At the r²SCAN+rVV10 level, IrLa₄Se₃ [#65] shows a Se 4p orbital occupancy per atom of 4.5 and an EF-referenced center of mass of the occupied Se 4p partial DOS of -4.12 eV.
According to DFT-r2SCAN, VTl₂Se₂F [#11] has a Se 4p orbital occupancy per atom of 4.6, a Se 4p-band center vs. VBM (occupied states) of -2.88 eV, a F 2p orbital occupancy per atom of 5.6 and a F 2p-band center vs. VBM (occupied states) of -4.92 eV.
According to DFT-r2SCAN, Ga₃Rh₂Sc₂Ge [#8] has a Sc 3d orbital occupancy per atom of 1.8, an EF-referenced center of mass of the occupied Sc 3d partial DOS of -2.07 eV, a Rh 4d orbital occupancy per atom of 8.4, an EF-referenced center of mass of the occupied Rh 4d partial DOS of -2.73 eV, a Ga 4s orbital occupancy per atom of 1.1 and an EF-referenced center of mass of the occupied Ga 4s partial DOS of -6.91 eV.
According to DFT-r2SCAN, Fe₈MnHf₃ [#160] has a Hf 5d orbital occupancy per atom of 3.2, an EF-referenced center of mass of the occupied Hf 5d partial DOS of -2.34 eV, a Mn 3d orbital occupancy per atom of 5.6, an EF-referenced center of mass of the occupied Mn 3d partial DOS of -2.22 eV, a Fe 3d orbital occupancy per atom of 6.8 and an EF-referenced center of mass of the occupied Fe 3d partial DOS of -2.35 eV.
According to r²SCAN+rVV10, RbLaSiSe4 [P21] has a Se 4p orbital occupancy per atom of 4.7 and a Se 4p-band center vs. VBM (occupied states) of -1.78 eV.
At the DFT-r2SCAN level, Ga₂Zn₃Ag₃ [#12] shows an Ag 4d orbital occupancy per atom of 9.8, an EF-referenced center of mass of the occupied Ag 4d partial DOS of -5.42 eV, a Zn 3d orbital occupancy per atom of 10, an EF-referenced center of mass of the occupied Zn 3d partial DOS of -7.86 eV, a Ga 4s orbital occupancy per atom of 1.5 and an EF-referenced center of mass of the occupied Ga 4s partial DOS of -6.29 eV.
At the DFT-r2SCAN level, In₃Ag₂IrY₃ [#189] shows an Y 4d orbital occupancy per atom of 2.0, an EF-referenced center of mass of the occupied Y 4d partial DOS of -2.08 eV, an Ir 5d orbital occupancy per atom of 8.1, an EF-referenced center of mass of the occupied Ir 5d partial DOS of -2.29 eV, an Ag 4d orbital occupancy per atom of 9.7 and an EF-referenced center of mass of the occupied Ag 4d partial DOS of -5.35 eV.
According to r²SCAN+rVV10, C₁₁H₁₂ClNO₄ [#2] has a C 2p orbital occupancy per atom of 2.6, a C 2p-band center vs. VBM (occupied states) of -5.09 eV, a H 1s orbital occupancy per atom of 0.6, a H 1s-band center vs. VBM (occupied states) of -5.93 eV, an O 2p orbital occupancy per atom of 4.7 and an O 2p-band center vs. VBM (occupied states) of -4.27 eV.
According to DFT-r2SCAN, AgPO3 [P21/c] has an Ag 4d orbital occupancy per atom of 9.9, an Ag 4d-band center vs. VBM (occupied states) of -1.42 eV, a P 3p orbital occupancy per atom of 1.1, a P 3p-band center vs. VBM (occupied states) of -6.83 eV, an O 2p orbital occupancy per atom of 4.9 and an O 2p-band center vs. VBM (occupied states) of -4.29 eV.
At the r²SCAN+rVV10 level, C₆H₉Cl₃O₃ [#4] shows a Cl 3p orbital occupancy per atom of 5.0 and a Cl 3p-band center vs. VBM (occupied states) of -1.94 eV.
At the r²SCAN+rVV10 level, NiSe [#166] shows a Ni 3d orbital occupancy per atom of 8.8, an EF-referenced center of mass of the occupied Ni 3d partial DOS of -2.18 eV, a Se 4p orbital occupancy per atom of 4.4 and an EF-referenced center of mass of the occupied Se 4p partial DOS of -4.26 eV.
At the DFT-r2SCAN level, CuPdBaP₂ [#119] shows a Ba 5p orbital occupancy per atom of 6.0, an EF-referenced center of mass of the occupied Ba 5p partial DOS of -12.98 eV, a Pd 4d orbital occupancy per atom of 9.4, an EF-referenced center of mass of the occupied Pd 4d partial DOS of -3.17 eV, a Cu 3d orbital occupancy per atom of 9.8 and an EF-referenced center of mass of the occupied Cu 3d partial DOS of -2.96 eV.
At the DFT-r2SCAN level, CuHfSiAs [#129] shows a Hf 5d orbital occupancy per atom of 3.2, an EF-referenced center of mass of the occupied Hf 5d partial DOS of -3.40 eV, a Cu 3d orbital occupancy per atom of 9.7, an EF-referenced center of mass of the occupied Cu 3d partial DOS of -3.75 eV, a Si 3p orbital occupancy per atom of 2.8 and an EF-referenced center of mass of the occupied Si 3p partial DOS of -4.00 eV.
According to r²SCAN+rVV10, CuAu-ordered GaInSb₂ [#115] has a Sb 5s orbital occupancy per atom of 1.4, a Sb 5s-band center vs. VBM (occupied states) of -9.56 eV, a Sb 5p orbital occupancy per atom of 3.4 and a Sb 5p-band center vs. VBM (occupied states) of -2.82 eV.
At the r²SCAN+rVV10 level, TlAgCdCl6 [P-31c] shows a Tl 6s orbital occupancy per atom of 1.1, a Tl 6s-band center vs. VBM (occupied states) of -6.66 eV, a Tl 6p orbital occupancy per atom of 1.3, an Ag 4d orbital occupancy per atom of 9.9, an Ag 4d-band center vs. VBM (occupied states) of -1.63 eV and a Cd 4d orbital occupancy per atom of 10.
According to DFT-r2SCAN, YTiAl4 [F-43m] has an Y 4d orbital occupancy per atom of 2.4, an EF-referenced center of mass of the occupied Y 4d partial DOS of -2.09 eV, a Ti 3d orbital occupancy per atom of 2.9, an EF-referenced center of mass of the occupied Ti 3d partial DOS of -1.11 eV, an Al 3p orbital occupancy per atom of 2.3 and an EF-referenced center of mass of the occupied Al 3p partial DOS of -3.48 eV.
According to DFT-r2SCAN, InZr₆Sb₂ [#189] has a Zr 4d orbital occupancy per atom of 3.1, an EF-referenced center of mass of the occupied Zr 4d partial DOS of -1.56 eV, an In 5s orbital occupancy per atom of 1.1, an EF-referenced center of mass of the occupied In 5s partial DOS of -6.20 eV, an In 5p orbital occupancy per atom of 2.5 and an EF-referenced center of mass of the occupied In 5p partial DOS of -2.01 eV.
According to DFT-r2SCAN, K3PaTa2O9 [P-3m1] has a Ta 5d orbital occupancy per atom of 2.3, a Ta 5d-band center vs. VBM (occupied states) of -3.44 eV, an O 2p orbital occupancy per atom of 4.9 and an O 2p-band center vs. VBM (occupied states) of -2.00 eV.
According to DFT-r2SCAN, GaTi₄As [#124] has a Ti 3d orbital occupancy per atom of 3.0, an EF-referenced center of mass of the occupied Ti 3d partial DOS of -1.22 eV, a Ga 4s orbital occupancy per atom of 1.1, an EF-referenced center of mass of the occupied Ga 4s partial DOS of -6.80 eV, a Ga 4p orbital occupancy per atom of 2.7 and an EF-referenced center of mass of the occupied Ga 4p partial DOS of -2.60 eV.
At the DFT-r2SCAN level, RhNiV₂ [#123] shows a V 3d orbital occupancy per atom of 3.9, an EF-referenced center of mass of the occupied V 3d partial DOS of -1.88 eV, a Ni 3d orbital occupancy per atom of 8.8, an EF-referenced center of mass of the occupied Ni 3d partial DOS of -2.25 eV, a Rh 4d orbital occupancy per atom of 8.3 and an EF-referenced center of mass of the occupied Rh 4d partial DOS of -3.49 eV.
At the DFT-r2SCAN level, Zn₃PtIrRhY₃ [#174] shows a Pt 5d orbital occupancy per atom of 9.1, an EF-referenced center of mass of the occupied Pt 5d partial DOS of -3.56 eV, a Zn 3d orbital occupancy per atom of 10 and an EF-referenced center of mass of the occupied Zn 3d partial DOS of -7.27 eV.
According to DFT-r2SCAN, NiCaSb [#62] has a Ni 3d orbital occupancy per atom of 9.0, an EF-referenced center of mass of the occupied Ni 3d partial DOS of -1.49 eV, a Sb 5s orbital occupancy per atom of 1.7, an EF-referenced center of mass of the occupied Sb 5s partial DOS of -9.82 eV, a Sb 5p orbital occupancy per atom of 4.3 and an EF-referenced center of mass of the occupied Sb 5p partial DOS of -3.13 eV.
According to r²SCAN+rVV10, Cd₃MgBr₈ [#166] has a Cd 4d orbital occupancy per atom of 10, a Cd 4d-band center vs. VBM (occupied states) of -6.98 eV, a Br 4p orbital occupancy per atom of 5.6 and a Br 4p-band center vs. VBM (occupied states) of -1.44 eV.
At the r²SCAN+rVV10 level, ikaite (CaCO₃·6H₂O) shows a H 1s orbital occupancy per atom of 0.4, a H 1s-band center vs. VBM (occupied states) of -6.87 eV, a C 2p orbital occupancy per atom of 1.4, a C 2p-band center vs. VBM (occupied states) of -5.38 eV, an O 2p orbital occupancy per atom of 5.0 and an O 2p-band center vs. VBM (occupied states) of -3.36 eV.